Calculated properties

compound & space group & method & result \\
\hline
SnY$_{4}$Te$_{2}$S & Imma & r2SCAN+rVV10 & imaginary part of the interband dielectric function at 0.5 eV 14; imaginary part of the interband dielectric function at 0.75 eV 11; imaginary part of the interband dielectric function at 1 eV 11; imaginary part of the interband dielectric function at 1.25 eV 9.9; imaginary part of the interband dielectric function at 1.5 eV 8.6; imaginary part of the interband dielectric function at 2 eV 8.3 \\
Na2Cu2Se3 & C2/m & r²SCAN & absorption cross section per particle volume (C$_{abs}$/V) for a small sphere immersed in water, 400 to 700 nm 14 μm²/μm³; absorption cross section per particle volume (C$_{abs}$/V) for a small sphere immersed in water, 700 to 1350 nm 13 μm²/μm³ \\
Ni$_{2}$MgSbO$_{6}$ & R3 & r2SCAN+U & slope of ln(magnetic moment) vs. ln(volume) 0.52; bulk modulus of elasticity 175 GPa \\
ThBr3Cl & C2/m & r2SCAN+rVV10 shifted to the HSE06 gap & refractive index n for 589 nm light polarised normal to (001) 2.03; refractive index n$_{a}$ at 589 nm 2.07; n (E ∥ b, λ = 589 nm) 2.08 \\
ZnSO$_{4}$ & I$\bar{4}$ & r²SCAN & density of states effective mass for electrons 0.58 m₀; effective conduction band density of states (300 K) 1.1e+19 cm⁻³; CB1–CB2 separation 3.48 eV; effective mass of a hole (m*$_{h}$) 5.6 m₀; density-of-states mass m$_{d}$* for holes 19 m₀; effective density of states in the valence band at room temperature 2.1e+21 cm⁻³ \\
ScMn2B4 & Immm & r²SCAN & 11 component of the elastic stiffness tensor in Voigt notation 502 GPa; 12 component of the elastic stiffness tensor in Voigt notation 72.3 GPa; 13 component of the elastic stiffness tensor in Voigt notation 63.4 GPa; 22 component of the elastic stiffness tensor in Voigt notation 356 GPa; 23 component of the elastic stiffness tensor in Voigt notation 103 GPa; 33 component of the elastic stiffness tensor in Voigt notation 480 GPa \\
Na3Rh2VSe6 & C2/m & r2SCAN shifted to the HSE06 gap & static refractive index n(0) 3.03; high-frequency dielectric constant ε$_{∞}$ 9.15; real refractive index (589 nm) 3.08; birefringence in the long-wavelength limit 0.536; optical birefringence at 589 nm 0.132; lowest photon energy with direct absorption coefficient α$_{dir}$ ≥ 1 μm⁻¹ 1.67 eV \\
Zn$_{3}$Pd$_{2}$Ti$_{3}$ & Immm & r²SCAN & electronic density of states at the Fermi level N(E$_{F}$) 0.43 per eV per atom \\